DFT results

Task: estimate the r2SCAN+rVV10 result for hexagonal Re (10-10) deposited on tetragonal NbBO4 (110) (remark: this method failed a lab check: work of separation).
Answer: W_sep 2.18 J m-2